the gas-phase ligand exchange NbI5 + SiH(CH3)3 → NbHI4 + SiI(CH3)3
functional: ωB97M-V//ωB97X-D3(BJ)
remark: not checked against measurements
activation enthalpy at 298 K relative to the separated reactants on the singlet surface: 25.8 kJ mol⁻¹

gas-phase formation of Sn(CH3)3(PH2) and CH4 from Sn(CH3)4 and PH3 by protonolysis
functional: ωB97M-V//ωB97X-D3(BJ)
remark: this method missed its lab check on activation energies
activation enthalpy at 298 K relative to the separated reactants on the singlet surface: 232.0 kJ mol⁻¹

bimolecular gas-phase O-transfer step from IrCl3 + N2O to IrOCl3 + N2
functional: CCSD(T)//ωB97X-D3(BJ)
remark: the same calculation in ωB97M-V missed its lab check on activation energies; strong spin-orbit coupling is left out; a far lower saddle may exist; its basis overbinds saddles with such heavy atoms, so the barrier is probably too low
activation enthalpy at 298 K relative to the separated reactants on the singlet surface: 61.4 kJ mol⁻¹

the gas-phase addition MoO2Br2 + HF → MoO(OH)Br2F
functional: r2SCAN-D4//ωB97X-D3(BJ)
remark: not checked against measurements
activation enthalpy at 298 K relative to the separated reactants on the singlet surface: 37.9 kJ mol⁻¹

bimolecular gas-phase exchange GeH3CH2CH3 + Zn(C2H5)2 → GeH2(CH2CH3)2 + ZnH(C2H5)
functional: PBE0-D3(BJ)//ωB97X-D3(BJ)
remark: not checked against measurements
activation enthalpy at 298 K relative to the separated reactants on the singlet surface: 125.5 kJ mol⁻¹

the gas-phase ligand exchange SiCl(CH2CH3)2(CH3) + Zn(C2H5)2 → SiCl(CH2CH3)3 + Zn(C2H5)(CH3)
functional: ωB97M-V//ωB97X-D3(BJ)
remark: not checked against measurements; a lower saddle may exist
activation enthalpy at 298 K relative to the separated reactants on the singlet surface: 170.4 kJ mol⁻¹

gas-phase formation of GaH2(CH3) and CH4 from GaH(CH3)2 and H2 by protonolysis
functional: r2SCAN-D4//ωB97X-D3(BJ)
remark: the same calculation in ωB97M-V missed its lab check on activation energies
activation enthalpy at 298 K relative to the separated reactants on the singlet surface: 112.6 kJ mol⁻¹

the gas-phase protolysis MoBr4 + N2H4 → Mo(NH2NH)Br3 + HBr
functional: r2SCAN-D4//ωB97X-D3(BJ)
remark: the same calculation in ωB97M-V missed its lab check on activation energies; the saddle lies below the separated products
Δ‡H at 298 K (triplet PES, referenced to separated reactants): -14.4 kJ mol⁻¹

vapor-phase SiHCl insertion into a bond of SiH2I2 producing SiH2ClSiHI2
functional: r2SCAN-D4//ωB97X-D3(BJ)
remark: the same calculation in ωB97M-V missed its lab check on activation energies
activation enthalpy at 298 K relative to the separated reactants on the singlet surface: -33.0 kJ mol⁻¹

gas-phase abstraction Ru(acac)3 + OH → Ru(CH3C(O)CHC(CH2)O)(acac)2 + H2O, acac: acetylacetonate
functional: PBE0-D3(BJ)//ωB97X-D3(BJ)
remark: the same calculation in ωB97M-V missed its lab check on activation energies
Δ‡H at 298 K (triplet PES, referenced to separated reactants): -27.7 kJ mol⁻¹

bimolecular gas-phase O-transfer step from RuH2(PF3)3 + N2O to RuH2(O)(PF3)3 + N2
functional: r2SCAN-D4//ωB97X-D3(BJ)
remark: the same calculation in ωB97M-V missed its lab check on activation energies; a far lower saddle may exist
activation enthalpy at 298 K relative to the separated reactants on the singlet surface: 109.6 kJ mol⁻¹

gas-phase formation of WCl2F3 and HCl from WCl3F2 and HF by protonolysis
functional: r2SCAN-D4//ωB97X-D3(BJ)
remark: the same calculation in ωB97M-V missed its lab check on activation energies; the saddle lies below the separated products; strong spin-orbit coupling is left out
enthalpy barrier at 298 K with respect to the free reactants on the doublet potential energy surface: -38.0 kJ mol⁻¹

the gas-phase abstraction Pt(MeCp)(CH3)3 + CF3 → Pt(MeCp)(CH2)(CH3)2 + CHF3
functional: PW6B95-D3(BJ)//ωB97X-D3(BJ)
remark: the same calculation in ωB97M-V missed its lab check on activation energies
enthalpy barrier at 298 K with respect to the free reactants on the doublet potential energy surface: 13.4 kJ mol⁻¹

gas-phase formation of SiH(CH3)(OCH3)2 and CH4 from SiH(CH3)2(OCH3) and CH3OH by protonolysis
functional: PW6B95-D3(BJ)//ωB97X-D3(BJ)
remark: the same calculation in ωB97M-V missed its lab check on activation energies
activation enthalpy at 298 K relative to the separated reactants on the singlet surface: 151.9 kJ mol⁻¹

the gas-phase protolysis B(CH3)2(OCH3) + CH3OH → B(CH3)(OCH3)2 + CH4
functional: ωB97M-V//ωB97X-D3(BJ)
remark: this method missed its lab check on activation energies
activation enthalpy at 298 K relative to the separated reactants on the singlet surface: 114.6 kJ mol⁻¹

gas-phase metathesis CpNi(C₃H₅) + SiCl(CH3)3 → CpNiCl + Si(CH2CHCH2)(CH3)3
functional: r2SCAN-D4//ωB97X-D3(BJ)
remark: not checked against measurements
Δ‡H at 298 K (triplet PES, referenced to separated reactants): 159.3 kJ mol⁻¹

gas-phase protolysis Co(EtCp)2 + CH3OH → Co(CH3O)(EtCp) + EtCpH, EtCpH: 1-ethylcyclopentadiene
functional: PW6B95-D3(BJ)//ωB97X-D3(BJ)
remark: the same calculation in ωB97M-V missed its lab check on activation energies; the saddle lies below the separated products; part of the path wasn't followed, so the barrier may be higher
enthalpy barrier at 298 K with respect to the free reactants on the doublet potential energy surface: 103.0 kJ mol⁻¹

gas-phase protolysis MoH2Cp2 + (CH3)2NNH2 → MoH(CH3N(CH3)NH)Cp2 + H2
functional: ωB97M-V//ωB97X-D3(BJ)
remark: this method missed its lab check on activation energies
activation enthalpy at 298 K relative to the separated reactants on the singlet surface: 258.0 kJ mol⁻¹

gas-phase formation of Hf(OH)4 and CH3OH from Hf(CH3O)(OH)3 and H2O by protonolysis
functional: r2SCAN-D4//ωB97X-D3(BJ)
remark: the same calculation in ωB97M-V missed its lab check on activation energies; the saddle lies below the separated products
activation enthalpy at 298 K relative to the separated reactants on the singlet surface: -25.1 kJ mol⁻¹

gas-phase formation of RuCl2F2 and HCl from RuCl3F and HF by protonolysis
functional: ωB97M-V//ωB97X-D3(BJ)
remark: this method missed its lab check on activation energies; the saddle lies below the separated products; a ground state's spin is unsure
activation enthalpy at 298 K (from separated reactants, quintet path): 33.1 kJ/mol

gas-phase silylation MoH2(EtCp)2 + SiH4 → MoH2(EtCp)(SiH3) + EtCpH, EtCpH: 1-ethylcyclopentadiene
functional: PBE0-D3(BJ)//ωB97X-D3(BJ)
remark: not checked against measurements; the saddle lies below the separated products; part of the path wasn't followed, so the barrier may be higher
activation enthalpy at 298 K relative to the separated reactants on the singlet surface: 149.4 kJ mol⁻¹

gas-phase formation of SiH2(NH2)2 and HCl from SiH2ClNH2 and NH3 by protonolysis
functional: CCSD(T)//ωB97X-D3(BJ)
remark: the same calculation in ωB97M-V missed its lab check on activation energies; the saddle lies below the separated products
activation enthalpy at 298 K relative to the separated reactants on the singlet surface: 38.9 kJ mol⁻¹

gas-phase oxidative addition MoHCp(CO)2 + SiH2Cl2 → MoH(SiH2Cl)CpCl(CO)2
functional: ωB97M-V//ωB97X-D3(BJ)
remark: this method missed its lab check on activation energies
activation enthalpy at 298 K relative to the separated reactants on the singlet surface: -51.2 kJ mol⁻¹

the gas-phase ligand exchange TaH(CH3)2Cl2 + SiH4 → TaH2(CH3)Cl2 + SiH3CH3
functional: ωB97M-V//ωB97X-D3(BJ)
remark: not checked against measurements
activation enthalpy at 298 K relative to the separated reactants on the singlet surface: 90.8 kJ mol⁻¹